orthorhombic Cu₃Ba₂Si₅ (Ibam) by DFT-r2SCAN => nearest-neighbour Cu–Si distance 2.46 angstrom, Si–Si nearest-neighbor distance 2.47 angstrom, nearest-neighbour Ba–Si distance 3.28 angstrom